Calculated properties

With DFT-PBEsol, we obtain for PdCu2Sn4(10-11) surface [R-3m] (3.7 Å thick) a N(E) within ~0.2 eV of EF of 0.426 states/eV per atom. With DFT-PBEsol, we obtain for RuIr2Co(110) surface [P4/mmm] (3.8 Å thick) a N(E) within ~0.2 eV of EF of 1.762 states/eV per atom, a spin polarization near the Fermi level of -18.68 % and a largest atomic spin magnetic moment of 1.371 μB. Calculations on La6GaSn2 [P-62m] with DFT (r2SCAN) yield a N(E) within ~0.2 eV of EF of 0.999 states/eV per atom. Calculations on Nb2S(100) surface [P4/nmm] (8.3 Å thick) with DFT-PBEsol yield a N(E) within ~0.2 eV of EF of 0.744 states/eV per atom. Calculations on LaIrAl2 [Cmcm] with OFR2 yield a N(E) within ~0.2 eV of EF of 0.703 states/eV per atom. Calculations on YNi4GaAl2(11-20) surface [R-3m] (6.0 Å thick) with hybrid DFT (HSE06) yield a N(E) within ~0.2 eV of EF of 0.441 states/eV per atom. Calculations on the (001) surface of Y3PSb2 [I4/mmm] (8.9 Å film) with DFT-PBEsol yield a N(E) within ~0.2 eV of EF of 0.188 states/eV per atom. Calculations on Zr2TaSi2(100) surface [P4/mbm] (10.2 Å thick) with hybrid DFT (HSE06) yield a N(E) within ~0.2 eV of EF of 0.616 states/eV per atom. Calculations on Ag4Al3 [Cm] with vdW-DF-cx yield a N(E) within ~0.2 eV of EF of 0.312 states/eV per atom. Calculations on the (110) surface of Mg4Ga2N [I41/amd] (6.0 Å film) with hybrid DFT (HSE06) yield a N(E) within ~0.2 eV of EF of 0.294 states/eV per atom. With WC, we obtain for a (110)-cut slab of MgIrZn (around 9 angstroms thick, outermost magnesium swapped out for cadmium) a N(E) within ~0.2 eV of EF of 0.513 states/eV per atom. With hybrid DFT (HSE06), we obtain for the (10-10) surface of Sc3ZnAl3Si2 [P-62m] (11.6 Å film) a N(E) within ~0.2 eV of EF of 0.239 states/eV per atom. Calculations on Sc2Co2Si(100) surface [Immm] (7.5 Å thick) with HISS yield a N(E) within ~0.2 eV of EF of 0.477 states/eV per atom. With HISS, we obtain for RhIr2Te6(100) surface [C2/m] (10.0 Å thick) a N(E) within ~0.2 eV of EF of 0.396 states/eV per atom. With DFT-PBEsol, we obtain for Ag3Te(100) surface [I4/mmm] (4.3 Å thick) a N(E) within ~0.2 eV of EF of 0.119 states/eV per atom. With hybrid DFT (HSE06), we obtain for NiPtBi2(11-20) surface [P-3m1] (10.7 Å thick) a N(E) within ~0.2 eV of EF of 0.424 states/eV per atom.